Computed values

* (2×1)-reconstructed Si(001) slab with the remaining surface sites capped by H atoms, reaction InCl3(g) → InCl2* + Cl* (dissociative adsorption) at the two atoms of one dimer (bare Si and bare Si), calculated in a cell of 2.36 square nanometers: r2SCAN+rVV10 (remark: this method missed its lab check on barriers; a lower path may exist; no saddle was found) activation barrier (from the start of the path) 0.00 eV
* reaction Ti(N(CH3)2)2Cl2* + H* → Ti(N(CH3)2)Cl2* + HN(CH3)2* on N/Ti-terminated TiN(100): r2SCAN+rVV10//rev-vdW-DF2 (remark: the same calculation in rev-vdW-DF2 missed its lab check; the saddle is only one stage's, and another may be higher; DFT didn't follow the whole path) activation barrier from the separately adsorbed reactants 1.58 eV
* NH* + O* → OH* + N* step on the Si-terminated (112) facet of tetragonal WSi2: harmonic transition-state theory on rev-vdW-DF2 (remark: this method missed its lab check on barriers; the surface itself rearranges) log10 of the forward rate constant in s⁻¹ (200 °C, per site at unit coverages) 6.9, log10 of the forward rate constant in s⁻¹ (300 °C, per site at unit coverages) 8.0, log10 of the forward rate constant in s⁻¹ (400 °C, per site at unit coverages) 8.8
* aqueous-phase reaction of F⁻ with SiH2F-SiH3 (Si cluster model) that breaks the Si-Si bond, associative pathway, 3 additional explicit waters, etchant concentration 1 mol/L: PBE0-D3(BJ)/SMD//B3LYP-D4 (remark: this method missed its lab check; the change with temperature is unreliable; rough, as its top isn't a saddle) log10 of the Eyring rate per bond in s⁻¹ (80 °C, 1 mol/L of etchant) 0.4
* α-cristobalite SiO2(101) with 4.9 single silanols per nm², band of the symmetric Si-C stretch of CH3 bonded to Si (mixed with the Si-N stretch of N bonded to two C and Si; one mode per cell) at the reacting site after the step O-H* + SiMe2(NMe2)2 → O-SiMe2(NMe2)* + HNMe2, 1.6 nm² cell: r2SCAN+rVV10 (remark: not checked against measurements; the product may have lower forms; less sure, as it couples to atoms that were held) infrared intensity (per cell, field normal to the surface) 1.1 km/mol
* the gas-phase dissociation MnCl(CO)4⁺ → Mn(CO)4⁺ + Cl: ωB97M-V//ωB97X-D3(BJ) (remark: not checked against measurements; far from the other functionals; a ground state's spin is unsure) dissociation energy at 0 K 3.23 eV
* amorphous-phase Y2Si2O7: DD-PBE0 on r2SCAN+rVV10 cells (remark: a learned potential made the glass) calculated gap with tail states 7.46 eV
* CH3NCH2 adsorbed on Al/Sc-terminated Al3Sc(111): RPBE//rev-vdW-DF2 (remark: the same calculation in rev-vdW-DF2 missed its lab check on binding energies) harmonic free energy of adsorption at 10 Pa (200 °C) 0.26 eV, harmonic free energy of adsorption at 10 Pa (300 °C) 0.54 eV, harmonic free energy of adsorption at 10 Pa (400 °C) 0.80 eV